First-principles data

compound	symmetry	functional	calculated VBM–CBM gap [eV]
Ti2Ta2NiCo6	No. 156	GGA-PBEsol	0.00